DFT results

Q: What does harmonic transition-state theory on RPBE//rev-vdW-DF2 give for CCF3* → CCF2* + F* on Ir(100)?
A: The log10 kf(200 °C) in s⁻¹ is 0.9, the log10 kf(300 °C) in s⁻¹ is 3.1, the log10 kf(400 °C) in s⁻¹ is 4.6 and the log10 of the site-normalized backward rate constant in s⁻¹ at unit coverages, 300 °C is 6.6.

Q: What does harmonic transition-state theory on rev-vdW-DF2 give for the dissociation step *CCHCHCHC → *CHCHCHC + *C on the (100) facet of Rh (remark: this method missed its lab check on barriers)?
A: The log10 kf(200 °C) in s⁻¹ is 0.3, the log10 kf(300 °C) in s⁻¹ is 2.6, the log10 kf(400 °C) in s⁻¹ is 4.2 and the log10 of the site-normalized backward rate constant in s⁻¹ at unit coverages, 300 °C is -0.8.

Q: What does harmonic transition-state theory on optB88-vdW//rev-vdW-DF2 give for the reaction Ru(cod)(CO)3* + O* → Ru(CO)3* + cyclo[CH(O)CH2CH2CHCHCH2CH2CH]* on Ru(0001) precovered with 7.5 O per nm² (1.59 nm² cell, cod: 1,5-cyclooctadiene) (remark: the same calculation in rev-vdW-DF2 missed its lab check on clean surfaces' barriers; a ligand is bound by another atom than usual; the barrier may be far too high, as the path may not begin at the reactant's lowest pose; the path's real top is probably higher; only an estimate, as no saddle converged; may be too fast, as any rise to the separated fragments isn't counted)?
A: The log10 of the forward rate coefficient in s⁻¹ per surface site at 200 °C, for unit coverages of the reactants is -21.0, the log10 of the forward rate coefficient in s⁻¹ per surface site at 300 °C, for unit coverages of the reactants is -14.6 and the log10 of the forward rate coefficient in s⁻¹ per surface site at 400 °C, for unit coverages of the reactants is -10.0.

Task: estimate the harmonic transition-state theory on optB88-vdW//rev-vdW-DF2 result for the reaction MoO(acac)* → MoO* + acac* on Mo(321) (acac: acetylacetonate) (remark: the same calculation in rev-vdW-DF2 missed its lab check on barriers).
Answer: log10 kf(200 °C) in s⁻¹ 7.3, log10 kf(300 °C) in s⁻¹ 8.4, log10 kf(400 °C) in s⁻¹ 9.2 and log10 of the site-normalized backward rate constant in s⁻¹ at unit coverages, 300 °C 10.2

Task: estimate the harmonic transition-state theory on r2SCAN+rVV10//rev-vdW-DF2 result for the reaction Al(CH3)2ClF* → Al(CH3)2Cl* + F* on Al/Ru-terminated RuAl(110) (remark: the same calculation in rev-vdW-DF2 missed its lab check on barriers; an adsorbate has partly split; only an estimate, as no saddle converged; the slab's lower magnetic state isn't used).
Answer: log10 kf(200 °C) in s⁻¹ 3.8, log10 kf(300 °C) in s⁻¹ 5.5 and log10 kf(400 °C) in s⁻¹ 6.8